First-principles data

At the DFT-r2SCAN level, Ti3NbN4 in Pm-3m shows a r2SCAN square-wire resistivity ρ (w = 8 nm, T = 300 K, any SOC correction included) of 30.2 μΩ-cm, a τ_Drude (300 K, r2SCAN, SOC-corrected where applicable) of 2.7 fs, an electron-phonon resistivity at 77 K in the Ziman approximation of 3.21 μΩ-cm, a Drude plasma energy at the r2SCAN level, with any correction for the spin-orbit interaction of 8.38 eV, a d ln ρ_e-ph/dT at room temperature (r2SCAN, SOC-corrected where applicable) of 0.391 % per K and a r2SCAN electrical resistivity anisotropy ratio (max/min, including any SOC correction) of 1.00.